Computed values

Calculations on MnTiF6 in P-1 with PET-OMat-S (machine-learned potential) yield an atomic volume of 15.8 Å³ per atom.
With vdW-DF-cx, we obtain for Ta2NiAl3 in P63/mmc (at 20 GPa) an atomic volume of 13.4 Å³ per atom.